First-principles data

| Crystal | Case | Method | Remark | Additional specific resistance due to the solute [fΩ m²] | Specific resistance [fΩ m²] | ⟨R⟩, average electron reflection probability [%] | Area-normalised Landauer conductance, G/A [×10¹⁵ S/m²] |
|---|---|---|---|---|---|---|---|
| Ru-decorated Σ3(111)/[1-10] coherent twin GB in fcc-Rh | substitutional at Rh site, 5.33 solute atoms/nm² | r2SCAN + Landauer transport | this method missed its lab check on pure metals' clean boundaries; the solute hardly binds there; the solute's site lies off the boundary plane; may not be converged | 0.0541 | 0.128 | 22.1 | 1.727 |